Simulation summary

- amorphous GeO2, reaction Ge-O + HCl → Ge-Cl + H-O of one molecule with one Ge-O bond, at one 1.74 Å bond picked as typical, with the attacked Ge bonded to 4 O, and the leaving O to 2 Ge at an angle of 127° to the bond, with the molecule beside it, before it reacts: r²SCAN+rVV10 (remark: a learned potential made the glass) partial charge of the attacked germanium from Bader analysis 2.51 e, partial charge (Bader) on the leaving O -1.25 e, Bader charge on the Cl atom of the molecule -0.34 e, q_Bader(transferred H) 0.34 e